crystal & symmetry & theory & result & experiment \\
\hline
Li$_{2}$V$_{4}$O$_{11}$ & C2/m & r²SCAN+U+rVV10 & density 2.49 g/cm3; decomposition energy (negative if stable) 51 meV/atom & - \\
DyIn3O6 & Pcca & r²SCAN & density 7.39 g/cm3; decomposition energy (negative if stable) 22 meV/atom & - \\
Ba$_{4}$Fe$_{3}$Cr(SO$_{4}$)$_{8}$ & P1 & r²SCAN+U & density 3.81 g/cm3; decomposition energy (negative if stable) 78 meV/atom & - \\
V$_{2}$O$_{5}$·3H$_{2}$O & C2 & r²SCAN+rVV10 & density 2.37 g/cm3; decomposition energy (negative if stable) 24 meV/atom; cohesive energy of the solid 4.59 eV per atom & V2O5(H2O)3 (navajoite): density = 2.56 g/cm³ \\
Nb$_{4}$Pt$_{4}$In$_{3}$Ga & P$\bar{4}$3m & GGA-PBEsol & density 11.18 g/cm3; decomposition energy (negative if stable) 88 meV/atom & - \\
HfCoGa & P$\bar{6}$2m & r²SCAN & density 11.27 g/cm3; decomposition energy (negative if stable) -7 meV/atom; cohesive energy of the solid 5.16 eV per atom; D(E$_{F}$) 0.58 per eV per atom & - \\
PtTe & P4$_{2}$/mmc & r²SCAN+rVV10 & density 10.24 g/cm3; decomposition energy (negative if stable) 116 meV/atom; cohesive energy of the solid 4.56 eV per atom; D(E$_{F}$) 0.09 per eV per atom & - \\
La$_{15}$AgCu$_{16}$O$_{48}$ & R32 & r²SCAN+U & density 7.18 g/cm3; decomposition energy (negative if stable) 46 meV/atom; D(E$_{F}$) 0.29 per eV per atom & - \\
rock-salt CaTe & - & r²SCAN & density 4.29 g/cm3; decomposition energy (negative if stable) -1006 meV/atom; cohesive energy of the solid 4.10 eV per atom & density = 4.33 g/cm³ (B1), cohesive energy = 662 kJ/mol (heats of formation) \\
Tb$_{2}$FeSi$_{2}$ & C2/m & r²SCAN & density 7.30 g/cm3; D(E$_{F}$) 0.45 per eV per atom & - \\
InSi24As8 & P-3m1 & r²SCAN & density 3.02 g/cm3; decomposition energy (negative if stable) 66 meV/atom; cohesive energy of the solid 4.17 eV per atom; D(E$_{F}$) 0.17 per eV per atom & - \\
IrSiP & Pmn21 & r²SCAN & density 9.17 g/cm3; decomposition energy (negative if stable) 83 meV/atom; cohesive energy of the solid 5.69 eV per atom & - \\